Ag3CuRu2 (Amm2, no. 38), under biaxial strain of -1.5% in the (001) plane / r2SCAN / distance from ruthenium to the furthest atom in its first coordination sphere 2.983 Å / lattice strain perpendicular to the (001) planes 1.515 %
MoRu5 (Cmmm, no. 65) / r2SCAN / distance from ruthenium to the furthest atom in its first coordination sphere 2.725 Å
Eu2Co3RuSi4 (C222) / PBEsol / distance from ruthenium to the furthest atom in its first coordination sphere 2.325 Å
CrIr3Ru2 (Amm2, no. 38), -1.5% [010] uniaxial strain / r2SCAN / distance from ruthenium to the furthest atom in its first coordination sphere 2.737 Å / average transverse strain 0.346 %